First-principles data

## zinc-blende Si0.5Ge0.5, missing silicon atom, an ordered alloy, charge +1, spin 1/2, about C3v symmetry, nucleus: Ge with 3 Si at 2.40 to 2.42 Å, 3.78 Å from the atom with the most spin, mean of 3 alike
HSE06 results
remark: sensitive to the k-mesh; rough, as it's sensitive to the k-mesh; the isotropic part lacks core polarization
isotropic hyperfine coupling A_iso of the ⁷³Ge nucleus: -21.7 MHz
anisotropic ⁷³Ge hyperfine coupling constant b (A∥ = a + 2b): -1.99 MHz

## quartz-type germanium dioxide, substitutional boron impurity at the germanium site, charge 0, spin 1/2, about C1 symmetry, nucleus: Ge with 4 O at 1.73 to 1.78 Å, 1.78 Å from the atom with the most spin
DD-PBE0 on HSE06 geometries results
remark: the isotropic part lacks core polarization
isotropic hyperfine coupling A_iso of the ⁷³Ge nucleus: 24.4 MHz
anisotropic ⁷³Ge hyperfine coupling constant b (A∥ = a + 2b): 0.54 MHz

## germanium (Ge), vacancy–fluorine complex (v_Ge–F_i), at the measured lattice, charge -2, spin 1/2, about C1 symmetry, nucleus: Ge with 4 Ge at 2.45 to 2.49 Å, 7.57 Å from the atom with the most spin
r2SCAN on HSE06 geometries results
remark: probably depends on the cell's size; sensitive to the k-mesh; the isotropic part lacks core polarization
isotropic hyperfine coupling A_iso of the ⁷³Ge nucleus: -10.8 MHz
anisotropic ⁷³Ge hyperfine coupling constant b (A∥ = a + 2b): -1.89 MHz